Computed values

Compound; Space group; System; Functional; Remark; Result; expt.
ScGaAl₂O₆; R3, rhombohedral; -; PBE; doubtful: it includes the strain energy of another functional's geometry; ΔH_f -2.77 eV per atom; -
wurtzite CdS; P63mc; (10-10) surface, 10.9 Å film; PBE+D3(BJ); -; electron affinity χ 4.50 eV; CdS (P63mc): electron affinity = 4.5 eV
AlBN2; Cm; neutral B vacancy (site 2 of 2), under -0.5% of biaxial strain in the (001) plane (on the ordered crystal's own axes), 32-atom cell; PBE; -; "mean outward displacement of first-shell atoms from the defect site 0.207 angstrom; maximum change in position of a host atom 0.294 angstrom"; -
cuprite-type Ag₂O; -; (111)-oriented surface, 10.9 Å thin film; LDA; -; valence band maximum below the vacuum level 5.43 eV; -
GeBi₂Sb₂Te₇; P3m1, trigonal; -; rev-vdW-DF2; -; "shear modulus (VRH average) 23.61 GPa; Young's modulus (Voigt–Reuss–Hill average) 58.25 GPa; second-order elastic constant C11 76.76 GPa; second-order elastic constant C12 17.91 GPa"; -
Li₂SnN₂; P3̄m1, trigonal; (101̄1)-oriented surface, 5.0 Å thin film; PBE+D3(BJ); -; electron affinity χ 2.01 eV; -
TiTaAl6; Cmmm; Cd substituting for Al (site 3 of 3), under +1.5% of biaxial strain in the (001) plane ({110} on the underlying tetragonal axes), 1 in 24; PBE; -; substitutional energy 1.39 eV; -
TaP; I4₁md, tetragonal; -; r2SCAN; -; volume per atom 15.7 Å³/atom; -
Ge₃Si; P3m1, trigonal; neutral Ge vacancy defect (site 2 of 6), germanium-rich, 32 atoms/cell; PBE; -; E_f 2.13 eV; -
CdGeN₂; P3m1, trigonal; C incorporated on the N sublattice (next to 1 Ge), x_C = 25%; PBE; -; D(E) averaged from about 0.4 eV below to about 0.4 eV above E_F 0.222 states/eV per atom; -
TiSi; Cmmm, orthorhombic; (100)-oriented surface, 10.8 Å thin film; PBEsol; -; work function Φ 3.91 eV; -
TlF; -; 2D sheet; revPBE; -; electron affinity χ 1.90 eV; -
Fe₃Co₂Ni; P3̄m1, trigonal; -; r2SCAN+rVV10; -; magnetic moment 2.27 μB per atom; -
hexagonal graphite (C); -; 2D sheet, 2-layer; optB88-vdW; doubtful; energy of cleavage 0.50 J/m^2; -
SnSi₄C₃Ge₂; P3m1, trigonal; neutral Ge-on-Si antisite (site 1 of 4), supercell of 30 atoms; PBEsol; -; D(E) averaged from about 0.4 eV below to about 0.4 eV above E_F 0.174 states/eV per atom; -
SnGeTeSe; Pm; -; rev-vdW-DF2; -; "mean nearest-neighbour (NN) distance of selenium for a coordination number of 3 2.716 angstrom; mean nearest-neighbour (NN) distance of tellurium for a coordination number of 3 2.904 angstrom"; -